| Formula | Symmetry | Theory | Remark | ΔH_mix relative to La3AlC (Pm-3m) and La3AlO (Pm-3m) [meV/atom] |
|---|---|---|---|---|
| La6Al2CO | Fm-3m | PET-OMAD-S (machine-learned potential) | doubtful: the cell and its end members may not have kept one structure | -47.26 |